Simulation summary

CaBeSi2As4 (I-4) by r2SCAN → calculated direct gap E_g,dir 1.157 eV
Pd5SnAs (P4/mmm) by HSE06 (remark: doubtful: it includes the strain energy of another functional's geometry) → formation enthalpy -0.67 eV/atom
La2PdCuGe2 (P-6m2), +0.8% uniaxial strain along [1-100] by MS-PBEl → density of states within about 0.2 eV of the Fermi energy 0.554 states/eV per atom
YTi2N3 (P-3m1), in the unit cell of YHf2N3 by PET-OMat-S (machine-learned potential) → lowest zone-center optical phonon frequency (negative if imaginary) 98.87 cm-1
CsAgF5 (C2/m), on the lattice of FrAgF5 by PBEsol → lowest zone-center optical phonon frequency (negative if imaginary) 23.25 cm-1
NiPtAl2 (Fm-3m) by r2SCAN → density of states within about 0.2 eV of the Fermi energy 0.372 states/eV per atom, average Fermi velocity 8.260 10⁵ m/s, intraband plasma frequency ω_p (isotropic average) 7.415 eV, orientationally averaged ρλ figure of merit 7.909 10⁻¹⁶ Ω m²
IrGe (P2_13) by LDA (remark: without LO-TO splitting) → highest optical phonon frequency at Γ 231 cm-1
Mg3PBr3 (Pm-3m) by PBEsol → lowest zone-center optical phonon frequency (negative if imaginary) 56.41 cm-1, mean clamped-ion dielectric constant 5.555, zero-frequency electronic refractive index (directional average) 2.357, signed birefringence (n_ε − n_ω) 0.000
CsKSeS (P3m1) by r2SCAN → lattice parameter a 5.270 Å, unit-cell edge length c 6.348 Å, density ρ 3.078 g/cm³, average distance from each atom to its closest neighbor 2.848 Å
Ra2MgCaSe4 (P2/m) by mTASK → hole effective mass m_h* harmonically averaged over directions 0.530 m_e
CdHg3Zn2Se6 (Cm) by r2SCAN → maximum zone-centre phonon frequency ω_max of the modelled cell 215.8 cm-1, ΔH_mix relative to Hg2ZnSe3 (P3m1) and Cd2ZnSe3 (P3m1) 1.611 meV per atom
CsSnH (Ama2) by r2SCAN → S-wave velocity of the polycrystalline material 1.190 km s⁻¹, θ_D from elastic constants 121.7 K
La2InGa (Fm-3m) by HSE06 → density of states within about 0.2 eV of the Fermi energy 0.338 states/eV per atom, average Fermi velocity 5.792 10⁵ m/s
Cu2AlBSe4 (I-4) by mBEEF → calculated E_gap 1.98 eV
Al2NP (P3m1) by r2SCAN → volume per atom 15.0 A^3/atom
ordered In0.75Al0.25As (R3m) by LDA (remark: without LO-TO splitting) → highest optical phonon frequency at Γ 357 cm-1
FeSi (P6/mmm), in the unit cell of FeGe by HSE06 → lowest zone-center optical phonon frequency (negative if imaginary) 159.8 cm-1
chalcopyrite CdSiAs2, -1% equibiaxial strain in (100) by HSE06 → calculated direct gap E_g,dir 1.480 eV, ΔE vs. the undeformed cell 1.558 meV per atom, average of the two in-plane principal stresses (tension taken as positive) -1.051 GPa; vs observed: unstrained CdSiAs2 (chalcopyrite, I-42d): band gap 1.55 eV
Dy4Ni4BiSb3 (P-43m) by HSE06 → magnetic moment per atom 1.66 μB/atom
PbSbO2Br (I4mm) by PET-OMAD-S (machine-learned potential) → mean κ_lat (T = 300 K) 2.291 W m-1 K-1, lattice thermal conductivity perpendicular to the c axis at room temperature 3.135 W m-1 K-1, phonon thermal conductivity along the c-axis at room temperature 0.605 W m-1 K-1, direction-averaged lattice contribution to the thermal conductivity at room temperature with every element isotopically pure 2.297 W m-1 K-1
CoPt3Al4 (R3) by PBEsol → volume per atom 13.8 A^3/atom
ordered Ba0.25Sr0.75Cl2 (Pm-3m) by r2SCAN → mean κ_lat (T = 300 K) 1.940 W m-1 K-1, direction-averaged lattice contribution to the thermal conductivity at room temperature with every element isotopically pure 1.951 W m-1 K-1
MgHg2Zn3O6 (P3m1) by PBEsol → formation enthalpy -1.21 eV/atom
MoAs2 (Cmc2_1) by r2SCAN → formation enthalpy -0.25 eV/atom